Calculated properties

When Ge on La's site in hexagonal La2O3 (space group P-3m1) (net spin 0 μB at charge +1 and 1 μB at charge 0) is calculated with DD-r2SCAN (remark: one charge is never the lowest (negative U); the host also self-traps holes; such values missed their lab check), the spectral width of the emission at T = 0 K (h⁺ capture, initial q = 0) is 0.62 eV.